Computed values

When PbCl2-type barium chloride is calculated with DFT (LDA), the TD-DFT optical penetration depth δp at λ = 30.4 nm is 90.7 nm, the TD-DFT optical penetration depth δp at λ = 58.4 nm is 6.3 nm, the R(30.4 nm) from TDDFT is 0.59 %, the R(58.4 nm) from TDDFT is 19.4 % and the ratio of the absorption depth at 30.4 nm to that at 58.4 nm is 14.3.

When Li2ZnIn [F-43m] is calculated with r2SCAN+rVV10, the crystallographic density Dx is 4.91 g/cm^3, the decomposition energy ΔEd (compound minus competing phases) is -14 meV atom⁻¹, the cohesive energy is 2.21 eV per atom and the DOS at the Fermi level is 0.23 per eV per atom.